Simulation summary

## gaseous MoOCl3, name: trichlorooxomolybdenum
binary-encounter-Bethe (BEB) theory on G0W0 levels//ωB97X-D3(BJ) results
remark: not checked against measurements
total electron-impact ionization cross section at 70 eV: 15.7 Å²
total electron-impact ionization cross section at 100 eV: 15.3 Å²
total electron-impact ionization cross section at 200 eV: 12.2 Å²
total electron-impact ionization cross section at 500 eV: 7.18 Å²
total electron-impact ionization cross section at 1000 eV: 4.36 Å²

## decomposition of SiCl4* to SiCl3* + Cl* on Ru/Si-terminated RuSi(110) in the CsCl structure type, preloaded with 12.3 O/nm², slab area 0.97 × 10⁻¹⁴ cm² per cell
rev-vdW-DF2 results
remark: this method missed its lab check on clean surfaces' barriers; the surface itself rearranges; the layer rearranges into a lower form than its reference; an adsorbed state may be short-lived; the layer has a lower arrangement that the search missed; counts from the reactant's rearranged layer; the search may have missed a lower arrangement of the layer; may include a further rebuilding of the surface; only an estimate, as no saddle converged; DFT didn't follow the whole path
activation barrier from the adsorbed reactant: 2.14 eV

## amorphous GaZnO_x (Ga/Zn = 2/1), Ga atom (neighbours O at 1.83, 1.83, 1.83 and 1.89 Å; nearest metal Zn at 2.73 Å; 3.57 Å from the defect) at interstitial H (charge +1; as a hydroxyl; nearest metals Ga at 2.2 Å, Ga at 2.4 Å, Ga at 2.6 Å, Ga at 3.1 Å and Zn at 3.3 Å)
LAK on r2SCAN geometries results
remark: such values missed their lab check; a learned potential made the glass
quadrupole coupling C_Q of ⁷¹Ga: 21.1 MHz
field-gradient asymmetry η: 0.57

## amorphous InGaO_x (In/Ga = 1/5), Ga atom (bonded to 4 O; 2.89 Å from the defect) at an O vacancy with one H 4.1 Å away (charge +1; as H on metal; the missing O was bonded to 3 Ga; the metals nearest to the vacant site are Ga at 2.2 Å, Ga at 2.6 Å, Ga at 2.9 Å, Ga at 3.1 Å and Ga at 3.1 Å)
HSE06 on r2SCAN geometries results
remark: such values missed their lab check; a learned potential made the glass
quadrupole coupling C_Q of ⁷¹Ga: 15.2 MHz

## wurtzite beryllium monoxide [P6_3mc], complex of an oxygen vacancy defect and the hydrogen interstitial (Vac_O–H_i), charge +1, atom: Be with 3 O at 1.58 Å, 1.9 Å from the defect
r2SCAN ΔSCF results
remark: such values missed their lab check, which had only other elements; the H fills the vacancy
core-level Be 1s binding-energy shift (relative to the perfect crystal): 1.10 eV

## amorphous In-Zn oxide (In:Zn = 1:3), In atom (bonded to 5 O; 3.65 Å from the defect) at interstitial H (charge -1; as H on metal; nearest metals In at 1.8 Å, Zn at 2.5 Å, Zn at 2.6 Å, Zn at 2.7 Å and Zn at 3.2 Å)
r²SCAN results
remark: such values missed their lab check, which had only other elements; a learned potential made the glass; usually not the lowest form at this charge
quadrupole coupling C_Q of ¹¹⁵In: -133 MHz
field-gradient asymmetry η: 0.52

## product complex of the gas-phase ligand exchange SiH3N(CH3)2 + Ga(CH3)3 → SiH2(CH3)(N(CH3)2) + GaH(CH3)2, multiplicity = 1
ωB97M-V//ωB97X-D3(BJ) results
remark: not checked against measurements
enthalpy at 298 K relative to the separated reactants: -96.0 kJ/mol

## CF3C(O)2CHC(CF3)O* → CF3C(O)2CC(CF3)O* + H* on Ir(100)
harmonic transition-state theory on r2SCAN+rVV10//rev-vdW-DF2 results
remark: the same calculation in rev-vdW-DF2 missed its lab check on barriers
log10 of the forward rate constant in s⁻¹ (200 °C): 8.1
log10 of the forward rate constant in s⁻¹ (300 °C): 9.0
log10 of the forward rate constant in s⁻¹ (400 °C): 9.6
log10 of the backward rate constant in s⁻¹ (300 °C, per site at unit coverages): 4.7

## an O vacancy in amorphous In-Si oxide (In:Si = 5:1), mean over sites
HSE06 (relaxed in HSE06) results
remark: a learned potential made the glass; not checked against measurements; the RPA puts such levels lower in energy; leaves out sites that trap nothing, so probably too deep for the whole film; some of its traps are shallow in r2SCAN, and may ionise in a larger cell
transition level below conduction band (+2/0): -0.51 eV
transition level below conduction band (+2/0, after any downhill hop at each charge): -0.70 eV
transition level below conduction band (+2/0, with both charges kept at one site): -0.35 eV

## Al(CH3)2 adsorbed on an aluminum-terminated Al3Ti(110) slab precovered with 6.4 iodine atoms per nm², slab area 1.4 × 10⁻¹⁴ cm² per cell
rev-vdW-DF2 results
remark: an adsorbed state may be short-lived; the layer has a lower arrangement that the search missed
Al-C bond length within the adsorbate: 1.96 Å
C-H bond length within the adsorbate: 1.10 Å

## bare Au(111), ordered monolayer of the phosphonic acid C12H11O3P (R-PO(OH)2 → RPO3H* + ½ H2, R = biphenyl-4-yl), 3.43 molecules per nm², 1 per cell
BEEF-vdW on rev-vdW-DF2 geometries results
remark: this kind of calculation missed its lab check; such changes were mostly too negative; without the herringbone reconstruction
change in work function on coating: -0.64 eV

## La2Si2O7 with an amorphous structure, reaction Si-O + H2S → Si-SH + H-O of one molecule with one Si-O bond, attack on Si with 4 O ligands, at one bond of length 1.61 Å selected for a low TS, leaving O attached to 1 Si and 2 La at 99° and 109° relative to the bond
r2SCAN+rVV10 results
remark: a learned potential made the glass; other bonds change too; the attacked bond doesn't fully break
zero-point correction to the transition-state energy (relative to the free gas and the empty glass): 0.04 eV
zero-point correction to the reaction energy (from the free gas and the empty glass): 0.17 eV

## inward nitrogen diffusion at RuAl(100) (Al-terminated), θ_N = 5.6 nm⁻² (4 atoms/cell), least-bound adatom, IS: lowest on-surface minimum, FS: lowest subsurface minimum at depth ≤ 2.15 Å, rest of the adlayer still adsorbed
BEEF-vdW on rescaled rev-vdW-DF2 geometries results
remark: not checked against measurements; the saddle leads to a state with another adatom moved
overall barrier (without zero-point energy): 1.62 eV

## Al/Cl co-doped o-Hf0.5Zr0.5O2 (nonpolar Pbcn, Al on 6.25% of cation sites, Cl on 3.12% of anion sites), σ = 0, single SQS configuration, Hf15Zr15Al2O62Cl2
HSE06 on r2SCAN+rVV10 geometries results
remark: not checked against measurements
highest filled level relative to the polar Pca21 phase's (aligned at the anions): -0.31 eV
lowest empty level relative to the polar Pca21 phase's (aligned at the anions): 0.13 eV

## (001) face of bare monoclinic ZrO2, ordered monolayer of the carboxylic acid C11H5F17O2 (R-COOH → RCOO* + H*, R = 1H,1H,2H,2H-perfluorodecyl, H* on a surface anion)
rev-vdW-DF2 results
remark: not checked against measurements; the surface may rebuild to a lower form; a small difference, which magnifies errors; at one density or more, includes a rearrangement of the surface
reaction energy per added molecule (on going from 1.86 to 2.48 per nm², negative if favourable): -2.9 eV
reaction energy per added molecule (on going from 2.48 to 3.73 per nm², negative if favourable): -2.5 eV

## amorphous InGaO_x (In/Ga = 2/1), O atom (neighbours In at 2.08 Å (which has 5 O), In at 2.13 Å (6 O), In at 2.27 Å (6 O), In at 2.47 Å (7 O)), defect-free quenched configuration #8, spectral broadening 1 eV, measured ZnO peak used as the energy calibration standard
r2SCAN with half a core hole results
remark: such values missed their lab check; a learned potential made the glass
peak energy of the O K-edge absorption (5th of 5 peaks): 546.9 eV

## amorphous InGaO_x (In/Ga = 3/1), O atom (bonded to 4 In; 3.91 Å from the defect) at interstitial H (charge +1; as a hydroxyl; nearest metals Ga at 2.2 Å, In at 2.6 Å, In at 3.0 Å, Ga at 3.1 Å and In at 3.2 Å)
HSE06 on r2SCAN geometries results
remark: such values missed their lab check; a learned potential made the glass
quadrupole coupling C_Q of ¹⁷O: -3.19 MHz

## α-quartz silicon(IV) oxide, complex of a nitrogen substitutional on oxygen and the lithium interstitial (N_O–Li_i), μ_tot(q = -1) = 1 μB, μ_tot(q = -2) = 0 μB, q = -1 in a metastable atomic configuration
HSE results
remark: one charge is never the lowest (negative U); the pair isn't bound at some charges; such energies were too low in their lab check
vertical photoionization energy (electron release from charge -2): 3.27 eV
vertical emission energy if radiative (hole capture at charge -2): 4.55 eV

## amorphous In-Zn oxide (In:Zn = 2:1), O atom (bonded to 4 In; 3.17 Å from the defect) at interstitial H (charge +1; as a hydroxyl; nearest metals In at 2.6 Å, In at 2.7 Å, In at 2.8 Å, In at 2.9 Å and In at 3.0 Å)
r²SCAN results
remark: such values missed their lab check; a learned potential made the glass
quadrupole coupling C_Q of ¹⁷O: -2.36 MHz
field-gradient asymmetry η: 0.52

## Co_i in amorphous GeO2, q = +2, average of the lowest-energy sites of the cells
r²SCAN results
remark: a learned potential made the glass
Bader charge of Co: 1.40 e
net spin moment: 3 μB

## Pt at the Σ11 (113)[1-10] symmetric tilt grain boundary in fcc Cu, one solute atom per 0.85 nm²
r²SCAN results
remark: only its sign was checked against measurements
Rice-Wang change in the work of separation per solute atom (negative if embrittling) (solute at its most stable site on either fracture surface): 0.07 eV
change in the work of separation per area (solute at its most stable site on either fracture surface): 0.01 J/m²

## h-BN [P63/mmc], N on B's site next to a vacancy of B, at the measured lattice, charge -2, spin 1/2, about C1 symmetry, nucleus: B with 3 N at 1.43 to 1.47 Å, 2.46 Å from the atom with the most spin
r2SCAN on HSE06 geometries results
remark: in a test radical the isotropic part was over 25% off the all-electron value
isotropic ¹¹B hyperfine coupling a: -2.15 MHz
axial ¹¹B hyperfine coupling b (A∥ = a + 2b): 0.59 MHz

## amorphous InGaZnO4 slab bearing 6.9 OH per square nanometer of surface, band of the antisymmetric C-H stretch of CH3 bonded to C (6 modes per cell) at the reacting site after the step O-H* + Si(OEt)4 → O-Si(OEt)3* + EtOH, computational cell 1.2 nm² in area
rev-vdW-DF2 results
remark: not checked against measurements; one small patch, and a learned potential made the glass; the product may have lower forms
infrared intensity (per cell, field normal to the surface): 41 km/mol

## gallium monoarsenide, complex of an oxygen substitutional on arsenic and a silicon substitutional on arsenic (O_As–Si_As), charge 0, Cs symmetry, local vibrational mode: the 3rd highest of 6
r²SCAN results
share of the mode's kinetic energy (on the defect's O): 0.91
share of the mode's kinetic energy (on a Ga 2.02 Å from the defect's O): 0.03
angle of the motion from a ⟨111⟩ direction (for the defect's O): 19 degrees